Computed values

1. SnGe₂Te₂Se [Cmc2₁]: r²SCAN+rVV10 mean Bader basin volume V_Bader of Sn 32.8 Å^3, mean Bader basin volume V_Bader of Ge 25.2 Å^3, mean Bader basin volume V_Bader of Te 41.8 Å^3, mean Bader basin volume V_Bader of Se 33.2 Å^3